DFT results

ZnGa2SnN4 (space group Pc) was studied in a photovoltaic cell's simulation (drift-diffusion, with HSE06's gap and AMSET on r²SCAN's bands), where its power conversion efficiency under 520 nm laser illumination equals 61.3 %, its J–V curve fill factor at a laser wavelength of 520 nm equals 88 %, its short-circuit responsivity under a 520 nm laser equals 409 mA/W and its PV cell open circuit voltage under laser light (λ = 520 nm) equals 1.70 V.